First-principles data

formula  system  theory  remark  harmonic wavenumber of the O–H stretching mode [cm-1]  O-H bond length [angstrom]  net charge on H by Bader partitioning [e]
hydrogen interstitial defect in a-Sn-Zn-O, Sn/Zn = 2/1  q = -1, H attached to an O that binds Zn at 2.14 Å, Sn at 2.15 Å and Sn at 2.40 Å, with the second-nearest O 1.84 Å from H  r²SCAN  a learned potential made the glass; this method's wavenumbers just missed their lab check  3300  0.989  0.62
hydrogen interstitial defect in a-In-Mg-O, In/Mg = 5/1  charge -1 (hydroxyl), O–In bond lengths 2.22, 2.30 and 2.42 Å, H to next O 2.44 Å  r²SCAN  a learned potential made the glass; this method's wavenumbers just missed their lab check  3753  0.965  0.55
hydrogen interstitial defect in a-In-Sn-O, In/Sn = 1/1  total charge -1, hydroxyl O with neighbours In (2.07 Å) and Sn (2.20 Å), 1.65 Å between H and the next O  r²SCAN  a learned potential made the glass; this method's wavenumbers just missed their lab check  3210  0.988  0.61